Computed values

crystal & space group & theory & remark & result \\
\hline
Ag4CoY5 & P4/mmm & DFT-r2SCAN & - & shear modulus 31.8 GPa; Young's modulus 83.1 GPa; Poisson ratio 0.31; density 6.75 g/cm³; hydrostatic bulk modulus 72.1 GPa; universal anisotropy index 0.09 \\
TlCoFeF6 & P-1 & r2SCAN+U shifted to the HSE06 gap & - & refractive index at 589 nm (at 52° from b) 1.65; refractive index at 589 nm (at 12° from a) 1.67; refractive index at 589 nm (at 49° from c) 1.67 \\
Bi2AcRb3Se6 & C2/m & r2SCAN+rVV10 & - & mean Bader charge (Rb) 0.79 e; mean Bader charge (Bi) 1.19 e; mean Bader charge (Ac) 2.00 e; mean Bader charge (Se) -1.12 e \\
AlIr2ZrLa & I-4m2 & DFT-r2SCAN & - & wavelength (dip in reflectance) 630 nm; reflectance (dip in reflectance) 45 % \\
Ni4Rh5 & I4/mmm & DFT-r2SCAN & - & nearest neighbours (Ni–Rh) 2.59 Å; nearest neighbours (Rh–Rh) 2.59 Å \\
GaMgScLa & F-43m & DFT-r2SCAN & - & reflectance (450 nm) 56 %; reflectance (550 nm) 57 %; reflectance (633 nm) 59 %; reflectance (650 nm) 59 % \\
Co2BiBP2O10 & P21/m & r2SCAN+U & - & mean Bader charge (Bi) 2.06 e; mean Bader charge (Co) 1.48 e; mean Bader charge (B) 2.44 e; mean Bader charge (P) 3.89 e; mean Bader charge (O) -1.52 e \\
ordered Mg0.25Zn0.75Zr & P4/mmm & DFT-r2SCAN & - & field gradient Vzz (Mg) 0.22 ×10²¹ V/m²; field gradient's asymmetry (Mg) 0.00; quadrupole coupling size (Mg) 1.05 MHz; highest NQR line (Mg) 0.314 MHz; field gradient Vzz (Zr) -0.95 ×10²¹ V/m²; field gradient's asymmetry (Zr) 0.80 \\
InPtNiTi & F-43m & DFT-r2SCAN & - & plasma frequency 3.99 eV; rms Fermi velocity 3.40 ×10⁵ m/s; resistivity times mean free path 10.9 ×10⁻¹⁶ Ω m² \\
Au11PdSr & C2/m & DFT-r2SCAN & - & elastic constant (C11) 139 GPa; elastic constant (C12) 104 GPa; elastic constant (C13) 104 GPa; elastic constant (C22) 151 GPa; elastic constant (C23) 129 GPa; elastic constant (C33) 157 GPa \\
zinc thioaluminate & I-4 & r2SCAN shifted to the HSE06 gap & - & refractive index at long wavelengths 2.19; electronic permittivity 4.78; refractive index at 589 nm 2.26; birefringence at long wavelengths 0.003; birefringence at 589 nm 0.002; Abbe number 24 \\
Mn2EuP2 & P-3m1 & r2SCAN+U & - & Curie Weiss temperature -724 K \\
Ba6Na16N & Im-3m & DFT-r2SCAN & - & mean Bader charge (Na) 0.12 e; mean Bader charge (Ba) 0.56 e; mean Bader charge (N) -1.91 e \\
La6GeSi2Br3 & C2/m & r2SCAN+rVV10 & - & field gradient Vzz (Ge) 2.74 ×10²¹ V/m²; field gradient's asymmetry (Ge) 0.02; quadrupole coupling size (Ge) 13.0 MHz; highest NQR line (Ge) 2.16 MHz; field gradient Vzz (Si) 0.97 ×10²¹ V/m²; field gradient's asymmetry (Si) 0.01 \\
Sn2CuSb3 & Cc & r2SCAN+rVV10 & - & elastic constant (C44) 20.0 GPa; elastic constant (C55) 21.2 GPa; elastic constant (C66) 25.6 GPa; elastic constant (C15) 7.2 GPa; elastic constant (C25) -6.8 GPa; elastic constant (C35) -0.2 GPa \\
MoAlBa2O6 & I4/mmm & r2SCAN+U & - & net magnetic moment 0.00 μB per atom \\
CsLaMgSe3 & Cmcm & r2SCAN+rVV10 & - & field gradient Vzz (Cs) 2.82 ×10²¹ V/m²; field gradient's asymmetry (Cs) 0.01; quadrupole coupling size (Cs) 0.234 MHz; highest NQR line (Cs) 0.050 MHz; field gradient Vzz (La) 7.50 ×10²¹ V/m²; field gradient's asymmetry (La) 0.40 \\
MoV4S8 & P63/mmc & DFT-r2SCAN & - & states at the Fermi level per eV per atom of its element (Mo 4d) 0.30; states at the Fermi level per eV per atom of its element (V 3d) 0.092; states at the Fermi level per eV per atom of its element (S 3p) 0.021 \\
NiEr2BaO5 & Immm & r2SCAN+U & - & elastic constant (C11) 304 GPa; elastic constant (C12) 54.7 GPa; elastic constant (C13) 121 GPa; elastic constant (C22) 298 GPa; elastic constant (C23) 75.5 GPa; elastic constant (C33) 264 GPa \\
In2Ag2Pd2ZrHf & P-4m2 & DFT-r2SCAN & - & nearest neighbours (Hf–Pd) 2.85 Å; nearest neighbours (Pd–In) 2.85 Å; nearest neighbours (Ag–In) 2.86 Å; nearest neighbours (Hf–Ag) 2.86 Å; nearest neighbours (Zr–Ag) 2.89 Å \\
Sc5Si2Bi2 & Cmce & DFT-r2SCAN & metallic, and in good metals electrons carry most of the heat & bulk over shear modulus 1.63; longitudinal sound speed 4.80 km/s; transverse sound speed 2.79 km/s; mean sound speed 3.09 km/s; Debye temperature 327 K; minimum lattice thermal conductivity 0.73 W/(m K) \\
Pd2MgSc & P4/mmm & DFT-r2SCAN & - & states at the Fermi level per eV per atom of its element (Sc 3d) 0.55; states at the Fermi level per eV per atom of its element (Pd 4d) 0.17 \\
Au3MgSr2Ge4 & P-4m2 & DFT-r2SCAN & - & width of hyperbolic range 0.00 eV; mean interband ε2 from 800 to 2500 nm 34 \\
Bi2LaCs3S6 & C2/m & r2SCAN + spin-orbit coupling & - & valence spin splitting 0.00 meV; valence spin splitting coefficient α 0.00 eV Å; conduction spin splitting 0.00 meV; conduction spin splitting coefficient α 0.00 eV Å \\
ZnRh12Fe3 & P4/mmm & DFT-r2SCAN & - & field gradient Vzz (Zn) 0.51 ×10²¹ V/m²; field gradient's asymmetry (Zn) 0.00; quadrupole coupling size (Zn) 1.50 MHz; highest NQR line (Zn) 0.450 MHz \\
CdCN3H6I3 & Cc & r2SCAN + spin-orbit coupling & - & valence spin splitting 34 meV; valence spin splitting coefficient α 0.28 eV Å; conduction spin splitting 0.00 meV; conduction spin splitting coefficient α 0.14 eV Å \\
In2IrLa4 & C2/m & DFT-r2SCAN & - & reflectance (450 nm) 44 %; reflectance (550 nm) 52 %; reflectance (633 nm) 52 %; reflectance (650 nm) 52 % \\
Pt6PdSr3B2 & R-3m & DFT-r2SCAN & - & interband ε2 (0.5 eV) 47; interband ε2 (0.75 eV) 41; interband ε2 (1 eV) 42; interband ε2 (1.25 eV) 40; interband ε2 (1.5 eV) 32; interband ε2 (2 eV) 15 \\
W5Ta3 & P4/mmm & DFT-r2SCAN & - & mean Bader basin volume (Ta) 14.6 Å³; mean Bader basin volume (W) 17.8 Å³ \\
Li4Y3USe8 & R-3m & DFT-r2SCAN & - & volume 23.6 Å³ per atom \\
PaHgSrBr6 & P-31c & r2SCAN+rVV10 & - & quadrupole coupling size (Br) 47.9 MHz; highest NQR line (Br) 26.2 MHz \\
TiCe2Cs2S6 & C2/m & r2SCAN+rVV10 & - & net magnetic moment 0.18 μB per atom \\